r2SCAN meta-GGA predicts that the Ti-Fe-Ir compound TiFe4Ir (space group F-43m) (remark: doubtful) has a magnetic moment of 1.69 Bohr magnetons per atom. DFT (PBEsol) predicts that the calcium vanadium manganese phosphide CaVMnP2 (space group I-4m2) has a magnetic moment of 0.32 Bohr magnetons per atom. PBEsol+SOC gives the Co-Pt-Ni compound Co2PtNi (space group P4/mmm) (-1.6% biaxial strain in the (001) plane) a magnetic moment of 1.11 Bohr magnetons per atom. HSE06 hybrid DFT predicts that MgZnPbMnO6 (space group R3) has a magnetic moment of 0.30 Bohr magnetons per atom. r2SCAN meta-GGA gives the Ti-Pd-Au compound Ti4Pd3Au (space group Pm) a magnetic moment of 0.32 Bohr magnetons per atom. PBE+U predicts that SrNiFeF7 (space group C2) has a magnetic moment of 0.00 Bohr magnetons per atom. r2SCAN meta-GGA gives KNaLiNiO2 (space group I-4m2) a magnetic moment of 0.17 Bohr magnetons per atom. rev-vdW-DF2+SOC gives full-Heusler ZrCo2Ga (space group Fm-3m) a magnetic moment of 0.24 Bohr magnetons per atom. DFT (PBEsol) predicts that the Cu-Co compound Cu5Co7 (space group P3m1) has a magnetic moment of 0.89 Bohr magnetons per atom. optB88-vdW+SOC gives Co8Fe4SnSi3 (space group Pm-3m) a magnetic moment of 1.28 Bohr magnetons per atom. r2SCAN meta-GGA gives V2Sn2S7Se (space group P3m1) a magnetic moment of 0.17 Bohr magnetons per atom. PBEsol+SOC predicts that the iron aluminum silicide Fe3Al2Si (space group P-3m1) has a magnetic moment of 0.15 Bohr magnetons per atom. HSE12 predicts that CsRb3Gd4S8 (space group R-3m) has a magnetic moment of 1.75 Bohr magnetons per atom. PBEsol0 gives the rubidium osmium fluoride RbOsF6 (space group R-3m) a magnetic moment of 0.38 Bohr magnetons per atom. DFT (PBEsol) gives the Ti-Fe compound Ti6Fe7 (space group R-3m) a magnetic moment of 0.39 Bohr magnetons per atom. r2SCAN meta-GGA gives the Fe-Ni compound Fe2Ni (space group P-3m1) a magnetic moment of 2.22 Bohr magnetons per atom. DFT-LDA predicts that NbMoTi2O8 (space group C222) has a magnetic moment of 0.21 Bohr magnetons per atom. SCAN+rVV10 gives the americium arsenide AmAs (space group R-3m) (remark: not the ground state) a magnetic moment of 0.00 Bohr magnetons per atom. DFT-LDA predicts that the chromium zinc selenide CrZn3Se4 (space group P-43m) (spins ferromagnetic) has a magnetic moment of 0.50 Bohr magnetons per atom. rev-vdW-DF2 gives Ti3VSe3Te5 (space group P3m1) a magnetic moment of 0.07 Bohr magnetons per atom. PBEsol+SOC gives the cobalt aluminum silicide Co5Al4Si (space group P4/mmm) a magnetic moment of 0.12 Bohr magnetons per atom. r2SCAN meta-GGA predicts that the Co-Pd-Pt compound CoPd2Pt4 (space group R3m) has a magnetic moment of 0.49 Bohr magnetons per atom. vdW-DF-cx predicts that the Cr-Rh-Pt-Pd compound CrRhPtPd (space group P4mm) has a magnetic moment of 0.00 Bohr magnetons per atom. mBEEF predicts that the Ta-Co-Rh compound TaCoRh6 (space group P4/mmm) has a magnetic moment of 0.42 Bohr magnetons per atom.